DFT results

4H-SiC in P6₃mc, Er at the Si position, 4H phase, silicon k position, q = -1, orientation-averaged, no scattering by free electrons or holes by r²SCAN + T-matrix and Boltzmann transport (remark: this method missed its lab check on dopants that give free carriers; the defect's scattering is probably a little low) → lattice thermal conductivity κL (300 K, 1e17 defects/cm³) 424 W/(m K), κ_lat(300 K) at a defect concentration of 1×10¹⁸ cm⁻³ 398 W/(m K), kL (300 K, defect conc. 1e19 cm⁻³) 297 W/(m K), phonon thermal conductivity at 300 K and a defect density of 1 × 10²⁰ cm⁻³ 132 W/(m K)